First-principles data

ωB97X-D3(BJ) run on gaseous ZrCpH, name: (cyclopentadienyl)hydridozirconium finished: min. Zr-C distance (centre to ligand) = 2.421 Å, longest Zr–C distance from the central atom to a ligand = 2.525 Å, central atom–ligand distance d(Zr–H) = 1.938 Å, Cp(centroid)–Zr–H = 174 deg